{"compound": "InGa₃As₄", "space_group": "P4̄3m, #215", "method": "HSE06+D3", "theoretical E_gap [eV]": 1.16, "experimental value": "In0.25Ga0.75As (alloy, F-43m): band gap 1.18 eV (film, strained on GaAs, optical measurement)"}
{"compound": "MgIn2SnAs4", "space_group": "I-42m", "method": "r²SCAN+rVV10", "bulk modulus B0 [GPa]": 58}